tetragonal sodium lithium scandium sulfide (NaLiSc2S4) (P4/mmm, #123) was studied in PET-OMAD-S (machine-learned potential), where its bulk modulus equals 76 GPa.
Within GGA-PBEsol, Hf2VN3 (P21/m) (spins ferromagnetic) is found to have a unit-cell edge length a of 5.335 Å, a unit cell dimension b of 3.109 Å, a lattice constant c of 7.599 Å, a density ρ of 11.86 g cm⁻³, a mean nearest-neighbour distance of 2.153 Å and a ∠(a, c) of the conventional cell of 90.88 degrees.
Ga2ScBN4 (P3m1) (on the lattice of Ga2AlBN4) was studied in rev-vdW-DF2, where its mean nearest-neighbour distance equals 1.769 Å and its average nearest-neighbor distance at the 3-coordinate Sc site equals 2.007 Å.
Within PBE0@PBE, monoclinic CsRbGe2Br6 (Pm, #6) is found to have a calculated electronic band gap of 4.79 eV.
orthorhombic P (Cmce, #64) was studied in PBE+D4, where its DOS within ~0.2 eV of EF equals 0.043 states/eV per atom.
Within r2SCAN meta-GGA, tetragonal sodium manganese vanadium fluoride (NaMnVF6) (P42nm, #102) (+1% biaxial strain in the (001) plane) is found to have a unit-cell edge length a of 4.896 Å, a lattice constant c of 9.628 Å, a density ρ of 3.494 g cm⁻³, a mean nearest-neighbour distance of 1.999 Å, a minimum first-shell distance around F of 1.939 Å and a distance from F to its farthest first-shell neighbor of 2.514 Å.
rhombohedral Hf2Ti2CN3 (R3m, #160) was studied in AM05, where its DOS within ~0.2 eV of EF equals 0.361 states/eV per atom.
Within GGA-PBE, triclinic SnGeSeS3 (P1, #1) (-1% uniaxial strain along [001]) (remark: doubtful) is found to have a hole effective mass mh* harmonically averaged over directions of 0.825 m₀.
Within SevenNet-0 (machine-learned potential), YPtBi (F-43m) is found to have a cell volume per atom of 25.6 Å3/atom.
rhombohedral lanthanum zinc tin oxide (La2ZnSnO6) (R-3, #148) was studied in DFT-LDA, where its effective mass of electrons equals 0.52 m₀.
Measurements on ScGa3 (Pm-3m) find a = 4.095 Å (AuCu3 type). AuCu3-type ScGa3 was studied in GGA-PBE, where its unit-cell edge length a equals 4.126 Å, its density ρ equals 6.006 g cm⁻³ and its mean nearest-neighbour distance equals 2.918 Å.
Within PBE+U, orthorhombic Na2Ni2Si2O7 (Ama2, #40) is found to have a cell volume per atom of 12.8 Å3/atom.
Within HSE06@PBE, trigonal ordered Ge0.5Si0.5C (P3m1, #156) (on the lattice of SnSiC2) is found to have a calculated electronic band gap of 2.29 eV.
SO6I2 (C2/c) was studied in PBE+D3(BJ), where its unit-cell edge length a equals 15.31 Å, its unit cell dimension b equals 4.715 Å, its lattice constant c equals 9.953 Å, its density ρ equals 4.235 g cm⁻³, its mean nearest-neighbour distance equals 1.720 Å and its ∠(a, c) of the conventional cell equals 123.6 degrees.
Within MACE-MPA-0 (machine-learned potential), PbMgS2 (R-3m) is found to have a lowest Γ-point phonon frequency excluding acoustic modes (imaginary reported as negative) of 62.04 cm⁻¹.
Cs2LuAgI6 (Fm-3m) (+0.75% shear strain between [110] and [001]) was studied in HSE06@PBE, where its calculated smallest direct gap equals 3.239 eV.